DFT results

r²SCAN+rVV10 gives orthorhombic AgGaMg<sub>2</sub>S<sub>2</sub>Se<sub>2</sub> in Fmm2, #42 a ΔH<sub>f</sub> of -1.07 eV per atom.